First-principles data

hexagonal La₂O₃, clean (0001) surface, ordered monolayer of the sulfonic acid C12H26O3S (R-SO3H → RSO3* + H*, R = dodecyl, H* on a surface anion), molecules packed at 2.99 per nm², 2 to a cell; rev-vdW-DF2 (remark: this kind of calculation missed its lab check; such tilts were far too large; includes a rearrangement of the surface); mean polar angle of the tail axes w.r.t. the surface normal: 58 deg